Computed values

Within PBEsol, intermetallic MnFePd3Ni3 (space group Pmmm) is found to have a cell length a of 3.659 Å, a b of 3.695 Å, a unit cell dimension c of 7.416 Å, a D_calc of 10.04 g/cm^3, a ⟨d_NN⟩ of 2.544 Å and a d_min(Pd–first shell) of 2.538 Å.
Within PBEsol, ordered Mg0.5Zn0.5O (space group P3m1) is found to have a cell length a of 3.265 Å, a unit cell dimension c of 15.42 Å, a D_calc of 4.259 g/cm^3, a ⟨d_NN⟩ of 1.973 Å, a d_min(Mg–first shell) of 1.962 Å and a maximum distance from Mg to its first-shell neighbors of 1.989 Å.
CdSnS2 (space group P-6m2) was studied in rev-vdW-DF2, where its cell length a equals 4.130 Å, its unit cell dimension c equals 16.50 Å, its D_calc equals 4.025 g/cm^3 and its ⟨d_NN⟩ equals 2.559 Å.
the lanthanum titanium manganese oxide La2TiMnO7 (space group Cmc21) was studied in PBE+U, where its cell length a equals 3.933 Å, its b equals 25.61 Å and its unit cell dimension c equals 5.520 Å.